crystal; symmetry; case; theory; E_surf [J m-2]
VTiGe2; Immm, No. 71; (100) face, slab thickness = 5.3 Å; PBE; 1.68